At the r2SCAN ΔSCF on r2SCAN+rVV10 geometries level, a Si atom (in H2ISi; bonded to 2 H and I, and to O of the surface) of reacted SiH2I2 (split into H2ISi (on Cu and O) and I (on Cu)) on bare Cu2O(111) (coverage 0.81 per nm²) (remark: not checked against measurements; another termination may be more stable; the surface is metastable, as it has a lower form; includes a rearrangement of the slab; other products may be lower) shows an initial-state Si 2p3/2 binding-energy shift vs. Si bound to 2 H and 2 I in SiH₂I₂(g) of 0.52 eV.

According to r2SCAN ΔSCF on r2SCAN+rVV10 geometries, a Si atom (in C10H28GeO2SbSi2; bonded to 3 C and Sb; one of 2 alike) of the adsorbed product of the step O-Ge(OEt)3* + Sb(SiMe3)3 → O-Ge(OEt)2(Sb(SiMe3)2)* + SiMe3(OEt) (earlier: Ge(OEt)4 binds at O-H and loses OEt as EtOH) on α-cristobalite SiO₂(101) surface with 4.9 single silanol groups per nm² (surface coverage 0.61 nm⁻²) (remark: its lab check passed, but had no case like this; the product may have lower forms) has a Si 2p3/2 BE shift from the substrate line (initial-state part only) of -1.66 eV.